Crystal; Space group; System; Method; Remark; Result
Si(100)-2×1:H, with a single H on every dimer atom; -; reaction aniline → NHPh* + H* (by N-H scission, opening one of the surface's Si-Si bonds), 1.18 nm² cell; optB88-vdW//r²SCAN+rVV10; "r2SCAN+rVV10 missed its lab check on barriers; the saddle covers only part of the step"; "energy barrier with respect to the adsorbed state 1.04 eV; apparent activation energy relative to the separated reactants 0.54 eV"
an isolated pair of neutral In and Au atoms; -; lowest electronic state found, head-on collision, by centre-of-mass energy; scalar-relativistic PBE0; not checked against measurements; "r_min at 1000 eV 0.758 Å; r_min at 3000 eV 0.558 Å"
WAl5; #182; (10-11) facet, outer planes as cut: Al/Al/Al/Al at depths of 0.0/0.3/0.7/1.0 Å; r²SCAN+rVV10//rev-vdW-DF2; not checked against measurements; surface energy per unit area (at mid-range chemical potentials) 1.75 J m-2
amorphous MoO3, OH coverage 4.1 nm⁻² (native MoOx model); -; reaction OH* + Hacac → acac* + H2O (Hacac = acetylacetone (enol)), 1.46 nm² cell, gas at 10 Pa; transition-state theory on r²SCAN+rVV10; "this method missed its lab check on sticking probabilities; a structure isn't fully relaxed; an upper limit; one patch of a glass that a learned potential made"; "base-10 logarithm of the per-site net rate in s⁻¹ at 150 °C, assuming no competing reactions 4.0; base-10 logarithm of the per-site net rate in s⁻¹ at 250 °C, assuming no competing reactions 3.4; base-10 logarithm of the per-site net rate in s⁻¹ at 350 °C, assuming no competing reactions 2.8; base-10 logarithm of the per-site net rate in s⁻¹ at 450 °C, assuming no competing reactions 2.2"
reaction RhI⁺(g) → Rh(g) + I⁺(g); -; -; ωB97M-V//ωB97X-D3(BJ); "not checked against measurements; includes a large, rough spin-orbit shift; a ground state's spin is unsure; an atom's spin-orbit lowering may be too small"; E_diss at 0 K 4.78 eV
an isolated pair of neutral Ca and Zr atoms; -; lowest electronic state found, spin-unrestricted; scalar-relativistic CCSD(T); unlike r2SCAN's; "net number of unpaired spins at a separation of 0.8 Å 0.00; net number of unpaired spins at a separation of 1 Å 2; net number of unpaired spins at a separation of 1.8 Å 0.00; net number of unpaired spins at a separation of 2 Å 0.00"
single W adatom on the Ru(0001) surface alloy with 25 at.% In in the outermost layer; -; -; GGA-PBEsol; the added element's arrangement is assumed; "d_min(adatom–Ru) at the saddle point of the lowest-energy hopping path 2.19 Å; adatom height at the transition state of the easiest hop, relative to the clean surface's outermost atom 1.07 Å; Bader partial charge at the lowest-barrier hop's transition state 0.37 e; adatom local spin magnetic moment, magnitude, by Hirshfeld analysis at the saddle of the minimum-barrier hop 0.00 μ_B"
Si44O66 model of amorphous SiOₓ with x = 1.5; -; one H2 molecule, at one cell's bottleneck, in a ring of 8 Si and 7 O atoms, centred 1.86 Å from the nearest atom of the undisturbed glass, closest contact H to O 2.23 Å, at the transition state; r²SCAN+rVV10; the glass is a bond-switching model; "sum of the net Bader charges of the molecule's atoms 0.00 e; intramolecular bond length 0.738 Å; largest atomic displacement u_max (glass atoms only) 0.53 Å; deformation energy of the glass 0.34 eV"
Cu3Au; Pm-3m; coherent twin boundary on (111); r2SCAN meta-GGA; not checked against measurements; fault energy per unit area 30.1 mJ/m²
amorphous In-Ga-Zn-O (In:Ga:Zn = 5:1:3); -; "Zn atom (bonded to 4 O and 1 H; to 4 O without the defect; 1.99 Å from the defect) at an O vacancy holding two H (charge 0; as two H on metals; the missing O was bonded to 2 In and 1 Zn; nearest metals In at 2.1 Å, In at 2.1 Å, Zn at 2.2 Å, In at 3.2 Å and Zn at 3.2 Å)"; HSE06 on r²SCAN geometries; "such values missed their lab check; a learned potential made the glass"; QCC C_Q for Zn-67 17.5 MHz
abstraction SiH2Cl2(g) + SiH3(g) → SiH2Cl(g) + SiH3Cl(g); -; -; ωB97X-D3(BJ); -; "r(Si–Cl) for the bond formed in the second product 2.05 Å; Mayer bond order of the new Si-Cl bond in the second product 1.13; Hirshfeld charge on Si in the second product 0.34 e"
amorphous TiO2 film surface with an areal OH density of 4.1/nm²; -; reaction HfCp(NMe2)3 → Hf(C5H5)(NMe2)2* + NMe2* (HfCp(NMe2)3 = (cyclopentadienyl)tris(dimethylamido)hafnium), 1.46 nm² cell, gas at 10 Pa; transition-state theory on HSE06-D3(BJ)//r²SCAN+rVV10; "r2SCAN+rVV10 missed its lab check on sticking probabilities; a higher saddle may lie on the way; one patch of a glass that a learned potential made; the adsorbed molecule has a nearly broken bond; with estimated vibrations"; log10[k(250 °C)/s⁻¹] for the adsorbed precursor state reacting 11.9
a-Si3N4 with an areal density of 4.3 per nm² for NH2 and 4.3 per nm² for NH; -; "reaction [C5H7O2]* + Mo(MeCp)(CO)2(NO) → [C5H7O2]Mo(MeCp)(CO)(NO)* + CO (Mo(MeCp)(CO)2(NO) = dicarbonyl(methylcyclopentadienyl)(nitrosyl)molybdenum) at a full inhibitor layer of acetylacetone (enol) (bound by Hacac + NH2* → C5H7O2* + NH3; 3.4 per nm²), 1.16 nm² cell"; HSE06-D3(BJ)//r²SCAN+rVV10; "not checked against measurements; from a constrained structure, not a true saddle; its edge-sharing tetrahedra may be unusually reactive; one patch of a glass that a learned potential made; the slab has a lower form"; "apparent activation energy relative to the separated reactants 1.17 eV; energy barrier with respect to the adsorbed state 1.81 eV"
HfO2:Mg (Pca2₁, 3.12% cation-site substitution, 1.56% of O sites vacant for charge balance); -; stress-free, one quasi-random Hf31MgO63 cell, uniform polarization reversal with the polar and spacer layers swapping roles; HSE06 on r²SCAN+rVV10 geometries; "not checked against measurements; may be too low, as this method's own top may lie elsewhere; another path to the same state is lower"; energy barrier to polarisation reversal, ΔEb 58.0 meV per formula unit
a free-standing (101) film of 8 cation layers cut from polar orthorhombic (Pca21) Hf0.5Zr0.5O2; -; polar axis c, Hf and Zr in alternate planes, 1×2 cell, with 1 × (F⁻ added on the positive face and O replaced by F on the negative face) per 74 Å² cell; one-shot HSE06 on r²SCAN+rVV10 orbitals and geometries; "not checked against measurements; the k-mesh can miss a band edge"; "ionization energy at the positive polar face 7.21 eV; IP on the negative side of the polarization 7.75 eV; electron affinity χ of the positively poled surface 2.55 eV; electron affinity E_vac − EC on the side with negative bound polarization charge 3.09 eV; calculated band gap (counting any surface states) 4.66 eV"
amorphous In-Ga-Zn-O (In:Ga:Zn = 2:1:2); -; "O atom (bonded to 1 In, 1 Ga and 2 Zn; to 1 In and 2 Zn without the defect; 2.63 Å from the defect) at interstitial H (charge -1; as H on metal; nearest metals In at 1.9 Å, In at 2.0 Å, Zn at 3.1 Å, Zn at 3.3 Å and Zn at 3.5 Å)"; LAK on r²SCAN geometries; "such values missed their lab check; a learned potential made the glass; usually not the lowest form at this charge; includes a lasting rearrangement of the glass; the sign means little, as η is near 1"; C_Q (e²qQ/h) of ¹⁷O -1.32 MHz
reaction Hf(N(CH3)2)2(NH)* + H* → Hf(N(CH3)2)(NH)* + HN(CH3)2* on Hf/N-terminated HfN(100); -; -; rev-vdW-DF2; "this method missed its lab check; the program warned about an electronic state; the saddle is only one stage's, and another may be higher; DFT didn't follow the whole path"; transition-state energy relative to the separately adsorbed reactants 2.43 eV
fluorinated α-phase Al2O3(0001) with 15.3 F per square nanometre; -; reaction Al* + 3 F* + 2 pyridine(g) → Al vacancy + AlF3(py)2(g) (py = pyridine) at a top Al atom (originally bonded to 3 O and 3 F), 1.37 nm² cell; ωB97M-V//r²SCAN+rVV10; not checked against measurements; ΔE_overall per atom removed 1.89 eV
AlN(0001), with NH2 on three in four of the top Al atoms and NH3 on the rest; -; aniline adsorbed, 1.00 nm² cell; rev-vdW-DF2//r²SCAN+rVV10; "not checked against measurements; the polar slab has an unscreened field"; E_ads of the molecule (negative = bound) -0.56 eV
cubic SiC (3C, F-43m) doped with 7.6×10²⁰ cm⁻³ As (1.56% of the Si sites); -; periodic array of neutral dopants, at the undoped r2SCAN lattice, no spin-orbit coupling; LAK on r²SCAN geometries; not checked against measurements; "doped-to-undoped band velocity ratio at the Fermi surface, corrected for supercell band folding 1; spectral weight of the unfolded band at the Fermi surface 99 %; fraction of the band's weight on arsenic at the Fermi surface 2.6 %; Fermi-surface band character from the original atom on the dopant site, before substitution 1.2 %"
O-vacancy defect in a-In-Ga-Zn-O of metal composition In:Ga:Zn = 1:4:1 (atomic); -; mean over 7 sites with 2 Ga + 1 Zn around the O site; HSE06 hybrid DFT; "a learned potential made the glass; not checked against measurements"; smallest single-jump barrier for the vacancy to move, charge +2 1.03 eV
amorphous InGaZnO4 (a-InGaZnO4); -; O atom (bonded to 1 In and 2 Ga at 1.80 to 2.15 Å), defect-free, quenched sample 6; r²SCAN with semicore states; "such values missed their lab check; a learned potential made the glass"; C_Q (e²qQ/h) of ¹⁷O 4.33 MHz
amorphous HfO2 film surface with an areal OH density of 6.7/nm²; -; "tetrakis(dimethylamido)hafnium adsorbed on a full inhibitor layer of (dimethylamino)trimethylsilane (bound by SiMe3(NMe2) + H* → SiC3H9* + C2H7N; 2.5 per nm²), 1.19 nm² cell, gas at 10 Pa"; transition-state theory on ωB97M-V//r²SCAN+rVV10; "not checked against measurements; one patch of a glass that a learned potential made; with estimated vibrations"; log10 of the equilibrium fractional coverage by the intact molecule at 250 °C, ignoring reactions -5.5
splitting of chemisorbed SiHCH3 into adsorbed SiCH3 and a hydrogen adatom on Si-terminated Mo3Si(110); -; -; harmonic transition-state theory on r²SCAN+rVV10//rev-vdW-DF2; the same calculation in rev-vdW-DF2 missed its lab check on barriers; "200 °C forward rate constant, log10(k/s⁻¹) 11.0; 300 °C forward rate constant, log10(k/s⁻¹) 11.5; 400 °C forward rate constant, log10(k/s⁻¹) 11.8"